Computed values

When Sb2AlGaN4 in Pm is calculated with vdW-DF-cx, the hole mass (harmonic mean over directions) is 1.167 m_e. We ran PBEsol on InGa2As2Sb in I-4m2 and found that its volume is 26.5 Å³ per atom. When Sn3PtSe8 in P-3m1 is calculated with rVV10, the lowest optical phonon at the zone centre (negative if imaginary) is 16.23 cm⁻¹. When WVC2 in P3m1 is calculated with PET-OMat-S (machine-learned potential), the elastic constant C44 is 38.40 GPa.